Calculated properties

Q: What does rMS-RPBEl give for Rb₂Zn₂AsP (P-6m2) (periodic 1/1 multilayer)?
A: The heat of formation is -0.38 eV per atom.

Q: What does hybrid DFT (HSE06) give for fergusonite YNbO₄ (C2/c)?
A: The heat of formation is -3.38 eV per atom.

Q: What does DFT (r2SCAN) give for LiBa₂CuO₄ (P4/mmm) (remark: doubtful)?
A: The effective mass of electrons is 1.43 m_0.

Task: estimate the DFT (r2SCAN) result for 2H-SiC (P63mc).
Answer: elastic constant C44 165.8 GPa, Poisson's ratio (Voigt–Reuss–Hill average) 0.157, empirically predicted hardness HV 30.57 GPa, vL (polycrystal) 12.43 km s⁻¹, transverse sound velocity vt of the polycrystalline aggregate 7.925 km s⁻¹ and elastic Debye temperature θD 1191 K
When SiC (3C, F-43m) is measured, the Debye temperature is 1200 K (quoted as acoustic-phonon Debye temperature, approximate). When SiC (phase not stated) is measured, the Poisson's ratio is 0.14 (ceramic grade SiC-2), the Vickers hardness is 25 GPa (ceramic), the longitudinal speed of sound is 11800 m/s (ceramic, 1.8% porosity) and the transverse speed of sound is 7.2 km/s (ceramic, armour-grade tile, density 3.155 g/cm3, ultrasonic).

Q: What does rSCAN give for Ga₂AlInO₄ (R-3m) (periodic 1/1 multilayer)?
A: The DOS near EF (about ±0.4 eV) is 0.062 states/eV per atom.

Task: estimate the PBE0-1/3 result for LaCmBr₃Cl₃ (P-6) (periodic 1/1 multilayer).
Answer: calculated energy band gap 6.29 eV

Q: What does vdW-DF-cx give for Ir₃PtCoNi (Pm) (periodic 1/1 multilayer)?
A: The DOS near EF (about ±0.4 eV) is 1.289 states/eV per atom, the spin polarisation in the vicinity of the Fermi level is -21.87 % and the max. atomic spin moment ms is 1.869 μ_B.

Q: What does hybrid DFT (HSE06) give for Ca2Pb4Te3Se3 (Pmmm) (1 + 1 superlattice)?
A: The average distance d_avg from Se to the 6 nearest atoms is 3.156 Å.

Q: What does PET-OMat-S (machine-learned potential) give for Mg₄ZnHgAs₄ (P3m1) (periodic 2/2 multilayer)?
A: The average volume per atom is 21.5 A^3/atom.

Task: estimate the DFT (r2SCAN) result for MgCdTe₂ (P-3m1) (periodic 3/3 multilayer).
Answer: ρ_calc 5.931 g/cc, average nearest-neighbour interatomic distance 3.009 Å, lattice parameter a 4.262 Å, c lattice constant 20.93 Å, average distance d_avg from Mg to the 6 nearest atoms 2.991 Å and average distance d_avg from Cd to the 6 nearest atoms 3.041 Å

Q: What does DFT (r2SCAN) give for TaZn2Tl (P4/mmm)?
A: The heat of formation is 0.24 eV per atom.

Task: estimate the optB88-vdW result for Zr₆SnPb (P-3m1) (periodic 2/2 multilayer) (remark: doubtful: it includes the strain energy of another functional's geometry).
Answer: heat of formation -0.24 eV per atom

Task: estimate the DFT (r2SCAN) result for Ta₅VAu₂ (P-4m2).
Answer: DOS near EF (about ±0.4 eV) 0.911 states/eV per atom, spin polarisation in the vicinity of the Fermi level 15.40 % and max. atomic spin moment ms 1.485 μ_B

Q: What does optB88-vdW give for Ba₂ZrNbO₆ (Pmma) (periodic 2/2 multilayer)?
A: The DOS near EF (about ±0.4 eV) is 0.166 states/eV per atom.

Q: What does DFT (r2SCAN) give for AlGa (C2/m) (periodic 4/4 multilayer)?
A: The average distance d_avg from Ga to the 8 nearest atoms is 2.811 Å and the average distance d_avg from Al to the 8 nearest atoms is 2.764 Å.

Q: What does DFT (r2SCAN) give for Ru₂Ni₄Al₂C (P4/mmm)?
A: The ρ_calc is 8.034 g/cc, the average nearest-neighbour interatomic distance is 2.182 Å, the lattice parameter a is 3.747 Å, the c lattice constant is 7.402 Å and the nearest-neighbor distance averaged over Ru atoms is 1.934 Å.

Task: estimate the hybrid DFT (HSE06) result for Ba₄Pt₂AuZn (P-6m2).
Answer: calculated energy band gap 0.00 eV

Task: estimate the PBEsol+DMFT result for ZrNb2Mn (P4/mmm).
Answer: max. long-lived d moment (PM state) 0.254 μ_B, maximum instantaneous local moment of a d shell 1.879 μ_B and quasiparticle mass enhancement factor m*/mb 1.157

Task: estimate the PBEsol+DMFT result for TiCrAu10 (Pmmm) (1 + 1 superlattice).
Answer: max. long-lived d moment (PM state) 4.459 μ_B and maximum instantaneous local moment of a d shell 4.525 μ_B

Task: estimate the SevenNet-0 (machine-learned potential) result for CrFeIr₂ (Pmm2) (periodic 1/1 multilayer).
Answer: heat of formation -0.20 eV per atom

Q: What does PBEsol+D3 give for Na₂GeO₃ (Cmc2₁)?
A: The hole effective mass (harmonic mean over directions) is 3.354 m_0.

Q: What does DFT (PBEsol) give for VFeNi₂ (P4/mmm) (remark: doubtful)?
A: The DOS near EF (about ±0.4 eV) is 0.831 states/eV per atom, the spin polarisation in the vicinity of the Fermi level is -57.53 %, the max. atomic spin moment ms is 1.404 μ_B, the MAE (positive for easy axis) is -0.002 meV per atom, the uniaxial magnetocrystalline anisotropy constant Ku (positive for easy axis) is -0.028 MJ/m³ and the M_orb for the most magnetic atomic species is 0.045 μ_B.

Task: estimate the DFT (PBEsol) result for RbAuC₂ (P4/mmm).
Answer: photon energy at which the absorption coefficient reaches 10 μm⁻¹ 2.191 eV, refractive index n (λ = 193 nm) 1.490 and imaginary part of the refractive index at 193 nm 0.427

Task: estimate the DFT (r2SCAN) result for pyrite-type RuTe₂.
Answer: ρ_calc 8.861 g/cc, average nearest-neighbour interatomic distance 2.667 Å, lattice parameter a 6.440 Å and average distance d_avg from Ru to the 6 nearest atoms 2.667 Å
Experiment gives it a density of 9.066 g/cm³ (pyrite) and a = 6.36 Å (C2 (pyrite type)).